## low quartz (SiO₂), C–O defect pair (C_{Si}–Oᵢ), charge 0, atom: O with 1 C at 1.41 Å and 1 O at 1.46 Å, part of the defect
r2SCAN meta-GGA results
net Bader charge on O in the ground state: -0.61 e
Δq_Bader(O) relative to the pristine bulk: 1.01 e

## amorphous Al₂O₃ surface with OH at an areal density of 7.2 nm⁻², surface O atom (bonded to O and 2 Al; 1.9 Å below the adsorbate-free surface's top heavy atom) beside reacted XeF2 (split into Xe (with no bond to the surface) and 2 × F (on Al)), adsorption density 0.90 nm⁻²
r²SCAN on r²SCAN+rVV10 geometries results
remark: one small patch, and a learned potential made the glass; the surface is metastable, as it has a lower form; other products may be lower; less sure, as electrons probably drifted into a level that the hole pulls down
Bader charge on core-ionised O, counting the hole's positive charge: -0.45 e

## clean In₂O₃(111) (bixbyite, space group Ia-3), surface O atom (bonded to 2 In, and to Hf of the adsorbate; 0.3 Å above the adsorbate-free surface's top heavy atom) beside the adsorbed product of the step HfCl4 → HfCl3* + Cl*, adsorption density 0.56 nm⁻²
r²SCAN on r²SCAN+rVV10 geometries results
remark: the product may have lower forms
O Bader charge (ground state): -1.26 e
Bader charge on core-ionised O, counting the hole's positive charge: -0.79 e

## m-HfO₂, Zr–O defect pair (Zr_{Hf}–Oᵢ), defect charge of +2
r2SCAN meta-GGA results
Bader atomic charge at a single O site (distance to defect centre: 3.3 Å): -1.27 e
Bader atomic charge at a single O site (distance to defect centre: 3.6 Å): -1.34 e
Bader atomic charge at a single O site (distance to defect centre: 3.8 Å): -1.35 e
Bader atomic charge at a single O site (distance to defect centre: 4.0 Å): -1.33 e
Bader atomic charge at a single Hf site (distance to defect centre: 4.6 Å): 2.65 e
Bader atomic charge at a single O site (distance to defect centre: 4.6 Å): -1.33 e

## m-ZrO₂, Cd dopant on a Zr site (Cd_{Zr}), defect charge of -2
r2SCAN meta-GGA results
O Bader charge (mean of 2 atoms, 2.2 Å from defect centre): -1.26 e
Bader atomic charge at a single O site (distance to defect centre: 2.3 Å): -1.32 e
O Bader charge averaged over 3 atoms of the type with the lower signed value among 2 types 2.4 Å from the defect center: -1.33 e
partial charge q from Bader analysis of one O atom 2.4 Å away from the defect center, the higher in signed value of 2 types there: -1.27 e
Bader atomic charge at a single Zr site (distance to defect centre: 3.3 Å): 2.65 e
Zr Bader charge (mean of 2 atoms, 3.4 Å from defect centre): 2.65 e

## bare W(110), O atom (in C6H15O3Si; bonded to C and Si, and to W of the surface; one of 2 alike) of reacted Si(OEt)4 (split into C6H15O3Si (on W) and C2H5O (on W)), coverage 0.88 per nm²
r²SCAN on r²SCAN+rVV10 geometries results
remark: other products may be lower
O Bader charge (ground state): -1.37 e
Bader charge on core-ionised O, counting the hole's positive charge: -0.83 e
adsorbate's uptake of Bader electrons in response to core ionisation (overstates the charge transfer): 0.58
spread of the O 1s initial-state shifts across like atoms (highest minus lowest): 0.12 eV

## TiN(001)/a-HfO₂/TiN(001) (+5.2 O/nm²), O atom (bonded to 1 B at 1.42 Å, 1 Ti at 2.06 Å and 1 Hf at 2.12 Å; bonded to the added B; 1.9 Å into the amorphous HfO2 from the electrode's outer plane) at interstitial B (2.4 Å into the amorphous HfO2 from the electrode's outer plane) in a stack
r2SCAN meta-GGA results
remark: one small model of the interface; the stack has a lower, rebuilt form; includes a wider rearrangement of the stack
O Bader charge (ground state): -1.51 e
electron gain on the core-hole atom in bands within about 1 eV of the Fermi level: 0.00

## Ga1 In1 O4 Zn1 (space group P2/m), Mg–O defect pair (Mg_{Zn}–Oᵢ), Ga and Zn ordered in rows, charge +2, atom: O with 2 O at 1.46 to 1.51 Å, 1 In at 2.29 Å and 1 Mg at 2.39 Å, part of the defect
r2SCAN meta-GGA results
net Bader charge on O in the ground state: -0.17 e

## zircon-type HfSiO₄, Sb dopant on a Hf site (Sb_{Hf}), defect charge of -1
r2SCAN meta-GGA results
O Bader charge (mean of 4 atoms, 2.2 Å from defect centre): -1.49 e
O Bader charge (mean of 4 atoms, 2.4 Å from defect centre): -1.49 e
Si Bader charge (mean of 2 atoms, 3.0 Å from defect centre): 3.19 e
Hf Bader charge (mean of 4 atoms, 3.6 Å from defect centre): 2.73 e
Bader atomic charge at a single Si site (distance to defect centre: 3.7 Å): 3.18 e

## ordered Hf₀.₅Zr₀.₅O₂ (space group Pc), Y dopant on a Hf site (Y_{Hf}), -1 charge state, polar o-phase, Hf and Zr ordered on alternate (001) planes
r2SCAN meta-GGA results
O Bader charge (mean of 2 atoms, 2.2 Å from defect centre): -1.35 e
O Bader charge (mean of 5 atoms, 2.3 Å from defect centre): -1.34 e
Bader atomic charge at a single O site (distance to defect centre: 3.2 Å): -1.34 e
Zr Bader charge (mean of 4 atoms, 3.5 Å from defect centre): 2.67 e
Bader atomic charge at a single O site (distance to defect centre: 3.5 Å): -1.32 e
Bader atomic charge at a single Hf site (distance to defect centre: 3.5 Å): 2.65 e

## clean Al(111), O atom (in CO; bonded to C) of the adsorbed product of the step Ru(dmbd)(CO)3 → Ru(dmbd)(CO)2* + CO* (dmbd = 2,3-dimethylbutadiene), adsorption density 0.91 nm⁻²
r²SCAN on r²SCAN+rVV10 geometries results
remark: the product may have lower forms
O Bader charge (ground state): -1.13 e
Bader charge on core-ionised O, counting the hole's positive charge: -0.74 e
adsorbate's uptake of Bader electrons in response to core ionisation (overstates the charge transfer): 1.16

## Cu (space group Fm-3m), interstitial O at the coherent twin boundary on (111)
r2SCAN meta-GGA results
QTAIM charge of O at the energetically most favorable site in the fault: -1.16 e
nearest-neighbour distance of O at the lowest-energy site in the fault: 1.954 angstrom
net atomic charge of O from Bader analysis, far from the fault: -1.17 e
O nearest-neighbour distance far from the fault plane: 1.964 angstrom
relaxation volume at a bulk-like site far from the fault plane: 11.6 Å³